We ran r2SCAN ΔSCF on r2SCAN+rVV10 geometries on a surface Zr atom (bonded to 6 O, and to F of the adsorbate; 1.5 Å below the adsorbate-free surface's top heavy atom) beside intact adsorbed ClF3 on hydroxylated monoclinic ZrO2(-111), with 4.5 bridging OH per nm² (coverage 0.75 per nm²) (remark: its lab check passed, but had no case like this; its calibration, in a metal, may not carry over; at best metastable, as a reacted form is lower; less sure for a transition metal in a compound) and found that its core-level Zr 3d5/2 binding energy (from the vacuum level of the adsorbate-free surface, calibrated to one measured line) is 186.05 eV.
When a Zr atom (bonded to 3 N and 5 C, and to Si and Ni of the surface) of intact adsorbed ZrCp(NMe2)3 on clean NiSi(010) surface (indexed in Pnma with b as the shortest axis) (at a coverage of 0.44/nm²) is calculated with PBEsol ΔSCF on r2SCAN+rVV10 geometries (remark: its lab check passed, but had no case like this; the thin slab distorts; the surface is metastable, as it has a lower form; partly dissociated, with a bond stretched by over 18%; its calibration, in a metal, may not carry over; less sure for a transition metal in a compound), the core-level Zr 3d5/2 binding energy (from the Fermi level, calibrated to one measured line) is 180.64 eV.